{"formula": "baddeleyite (ZrO2)", "case": "technetium-on-zirconium substitution, charge 0, spin 3/2, about C1 symmetry, nucleus: Zr with 7 O at 2.06 to 2.29 Å, 3.36 Å from the atom with the most spin", "xc": "DD-PBE0 on HSE06 geometries", "remark": "not checked against measurements", "e²qQ/h (⁹¹Zr) [MHz]": -27.3}